Simulation summary

With r2SCAN+rVV10, we obtain for CsPa$_3$O$_2$N$_4$ (C2/m, #12) a bulk modulus of 93 GPa.